ZnNbTi2 (331) surface [No. 225]
functional: r²SCAN
E_surf: 2.03 J m⁻²

ZrVW [Imma], (013) surface
functional: r²SCAN
E_surf: 2.49 J m⁻²

Sn2Mg2AsP3 (100) surface [No. 5]
functional: r²SCAN+rVV10
remark: may be polar
E_surf: 1.07 J m⁻²

ZrPt6Sn [P4/mmm], (001) surface
functional: r²SCAN+rVV10
E_surf: 2.02 J m⁻²

Zr2SeS2 (012) surface [No. 70]
functional: r²SCAN
E_surf: 0.63 J m⁻²

Hg4TeS3 [Pmn21], (120) surface
functional: r²SCAN+rVV10
remark: perhaps lowered by a distortion
E_surf: 0.27 J m⁻²

SnMgAsP (110) surface [No. 24]
functional: r²SCAN
E_surf: 0.73 J m⁻²

ErNb2Fe9 [R-3m], (0001) surface
functional: r²SCAN
E_surf: 2.34 J m⁻²

MgTi2O4 [R3m], (10-11) surface
functional: r²SCAN
E_surf: 1.51 J m⁻²

Ti3Pd5 [P4/mmm], (112) surface
functional: r²SCAN
E_surf: 1.86 J m⁻²

Ti5N2 (31-1) surface [No. 15]
functional: r²SCAN
E_surf: 2.52 J m⁻²

hexagonal OsB (10-11) surface
functional: r²SCAN
E_surf: 3.42 J m⁻²